Simulation summary

With AMSET (on r2SCAN's bands), we obtain for AgAlMg2Te4 [I-4, #82] (wavelength: 355, thickness: 2000, diameter: 80, bias: 5, gap: HSE06, bands: semilocal) an electron mobility in the photodiode of 339.8 cm² V⁻¹ s⁻¹ and a hole mobility in the photodiode of 43.5 cm² V⁻¹ s⁻¹.